When gaseous Ir(NH2)2 (name: diamidoiridium) is calculated with B2GP-PLYP-D3(BJ)//ωB97X-D3(BJ) (remark: not checked against measurements; this method's vertical and adiabatic electronic energies are in an impossible order, so at least one is poor), the vertical EA is 1.15 eV.
When gaseous TeF6 (name: tellurium hexafluoride) is calculated with ωB97M-V//ωB97X-D3(BJ) (remark: not checked against measurements; unsure, as CCSD(T) disagrees), the vertical EA is 1.70 eV and the E(neutral) − E(anion) at the anion's equilibrium geometry is 4.24 eV.
When gaseous Co(NH2)(iPr-amd) (name: amido(N,N'-diisopropylacetamidinato)cobalt) is calculated with r2SCAN-D4//ωB97X-D3(BJ) (remark: not checked against measurements), the vertical EA is 0.36 eV, the adiabatic electron affinity EA_ad is 0.55 eV and the E(neutral) − E(anion) at the anion's equilibrium geometry is 1.09 eV.
We ran CCSD(T)//ωB97X-D3(BJ) on gaseous CrO2H(OiPr) (name: hydrido(isopropoxo)dioxochromium) (remark: not checked against measurements; a large triples correction) and found that its vertical EA is 1.57 eV, its adiabatic electron affinity EA_ad is 2.32 eV and its E(neutral) − E(anion) at the anion's equilibrium geometry is 2.70 eV.